amorphous SiO₂ with 4.1 OH/nm², band of the Si-O stretch of OH bonded to Si (mixed with the bend of OH bonded to Si; the 3rd highest in wavenumber of 3 such; one mode per cell) at the reacting site after the step O-H* + O-Ru(C5H5)* → (O)2Ru* + CpH (earlier: RuCp2 binds at O-H and loses Cp as CpH), simulation cell of 1.5 nm² by DFT-PBEsol (remark: not checked against measurements; one small patch, and a learned potential made the glass; the product may have lower forms) → IR intensity per cell with the field normal to the surface 0.6 km/mol